NiCoO2 [R-3m] by r2SCAN meta-GGA (remark: not the ground state) => average DOS within approximately ±0.4 eV of the Fermi level 0.075 states/eV per atom, electron spin polarization in an energy window around EF -60.44 %, largest atomic spin magnetic moment 2.695 μB
MgSrSe2 [P4/mmm] by PET-OMAD-S (machine-learned potential) => arithmetic mean of the Voigt and Reuss shear moduli 31.00 GPa, Young's modulus E in the Hill approximation 77.84 GPa, single-crystal elastic constant C11 92.73 GPa, single-crystal elastic constant C12 45.46 GPa, single-crystal elastic constant C13 21.10 GPa, single-crystal elastic constant C33 116.8 GPa